Simulation summary

Compound; Symmetry; Case; Method; Result
wurtzite silicon carbide; -; -0.8% uniaxial strain along [1-100]; SCAN; "strain energy per atom 1.079 meV atom⁻¹; uniaxial stress (tension positive) -4.134 GPa"
TaW3; Immm; -1% biaxial strain in the (001) plane; EAM (force field); "strain energy per atom 5.138 meV atom⁻¹; mean biaxial stress (tension positive) -5.162 GPa"
TiPtCu4; F-43m; +3% shear strain between [110] and [001]; PET-OMat-S (machine-learned potential); "strain energy per atom 2.193 meV atom⁻¹; shear stress component 1.812 GPa"
B3As2Sb; Imm2; +2.4% biaxial strain in the (010) plane, other dimensions held; DFT-PBEsol; "strain energy per atom 16.74 meV atom⁻¹; mean biaxial stress (tension positive) 7.138 GPa"
Co4P4SeS3; R3; -1.2% biaxial strain in the (10-10) plane; DFT (r2SCAN); "strain energy per atom 4.465 meV atom⁻¹; mean biaxial stress (tension positive) -4.517 GPa"
SnZnS2; R3m; +1.5% biaxial strain in the (0001) plane; r²SCAN+rVV10; "strain energy per atom 3.894 meV atom⁻¹; mean biaxial stress (tension positive) 1.721 GPa"
Ba2BiNbO6; R-3; -1% biaxial strain in the (0001) plane; DFT (r2SCAN); "strain energy per atom 2.272 meV atom⁻¹; mean biaxial stress (tension positive) -2.296 GPa"
Ga2Al2As3Sb; C2; -2% biaxial strain in the (001) plane; GFN1-xTB (tight binding); "strain energy per atom 5.268 meV atom⁻¹; mean biaxial stress (tension positive) -1.827 GPa"
LiZrPtGa; F-43m; +1.5% biaxial strain in the (001) plane; LAK; "strain energy per atom 4.641 meV atom⁻¹; mean biaxial stress (tension positive) 2.816 GPa"
monoclinic indium tantalate; -; +1% biaxial strain in the (001) plane, other dimensions held; DFT (r2SCAN); "strain energy per atom 3.146 meV atom⁻¹; mean biaxial stress (tension positive) 4.069 GPa"
ordered Sn0.5Ge0.25Si0.25; Pmm2; -2.25% uniaxial strain along [010]; SevenNet-0 (machine-learned potential); "strain energy per atom 1.729 meV atom⁻¹; uniaxial stress (tension positive) -0.804 GPa"
ScInAlN3; P3m1; -2.25% uniaxial strain along [1-100], other dimensions held; DFT (r2SCAN); "strain energy per atom 7.866 meV atom⁻¹; uniaxial stress (tension positive) -10.15 GPa"